Cu₂InGa₄ (space group C2/m, no. 12) by r²SCAN → a-axis length 8.223 Å, lattice parameter b 5.103 Å, lattice parameter c 6.132 Å, mass per unit volume 7.172 g/cm3, average nearest-neighbor distance ⟨dNN⟩ 2.536 Å, conventional-cell β 110.4 deg
MgVO₃ (space group Cmcm, no. 63), -3% (010) biaxial strain by LDA+U → directionally averaged hole effective mass (harmonic mean) 5.774 m₀, max. atomic spin moment ms 1.043 μ_B
ZnAc₂O₄ (space group I4/mmm, no. 139) by PBEsol → atomic volume 15 Å3/atom
RbAgRuCl₆ (space group P312, no. 149) by MACE-MPA-0 (machine-learned potential) → arithmetic mean of the Voigt and Reuss shear moduli 3.77 GPa, E_VRH 10.14 GPa, elastic stiffness constant C11 22.05 GPa, elastic stiffness constant C12 13.75 GPa, elastic stiffness constant C13 6.99 GPa, elastic stiffness constant C33 10.64 GPa
NaCl-type GaTe by HISS → average DOS within approximately ±0.2 eV of the Fermi level 0.368 states/eV per atom, mean Fermi velocity ⟨vF⟩ 12.16 10⁵ m/s
SrAu₂SnSe₄ (space group I222, no. 23), at 8 gigapascals by r²SCAN → atomic volume 24 Å3/atom
Tl₄AsP₃S₈Se₈ (space group C2, no. 5), at the lattice parameters of In₄AsP₃S₈Se₈ by r²SCAN → average nearest-neighbor distance ⟨dNN⟩ 2.217 Å, mean Tl-site bond distance (CN = 4) 2.643 Å
Sr₃PbS₄ (space group P4/mmm, no. 123), at the lattice parameters of Sr₃CaS₄ by mBEEF → calculated energy gap 1.8 eV
Sr₃N₂ (space group C2/m, no. 12), +3% axial strain along [100] at fixed cross-section by r²SCAN → average nearest-neighbor distance ⟨dNN⟩ 2.579 Å, shortest center-to-vertex distance in the N coordination polyhedron 2.529 Å, maximum distance from N to its first-shell neighbors 3.006 Å
Cu₃TlS₆ (space group Cmmm, no. 65) by r²SCAN → ΔHf 0.0 eV/atom
Nb₂WTa₅ (space group Imm2, no. 44) by PBEsol → atomic volume 17 Å3/atom
Mn₂N (space group P3̄1m, no. 162), ↑↑ spin arrangement by PBEsol → max. atomic spin moment ms 1.601 μ_B, average DOS within approximately ±0.2 eV of the Fermi level 0.919 states/eV per atom, spin polarisation near the Fermi level 4.20 % [lab value: Mn2N (ξ-Fe2N type, Pbcn): ordered moment = 1.4 μB (for Mn, 230 K, neutron diffraction)]